Simulation summary

## Sr2Pd5As3 (Ibam)
r2SCAN meta-GGA results
formation energy: -0.8 eV/atom